{"formula": "antipolar orthorhombic Pbca Hf0.5Zr0.5O2 with a barium cation fraction of 3.12% and a compensating oxygen-vacancy concentration of 1.56% of O sites", "case": "clamped to the polar phase's (111) plane at -1% biaxial strain, in its own lowest orientation, one quasi-random Zr16Hf15BaO63 cell", "xc": "r2SCAN", "remark": "not checked against measurements", "relative energy with respect to the ferroelectric Pca2_1 film [meV per formula unit]": -19.7}
{"formula": "Gd-doped m-Hf0.5Zr0.5O2 (P21/c), 12.5 cat% Gd, with 3.12% compensating O vacancies", "case": "clamped to the polar phase's (001) plane at 0% biaxial strain, in its own lowest orientation, one quasi-random Hf14Zr14Gd4O62 cell", "xc": "PBEsol", "remark": "not checked against measurements", "relative energy with respect to the ferroelectric Pca2_1 film [meV per formula unit]": -19.6}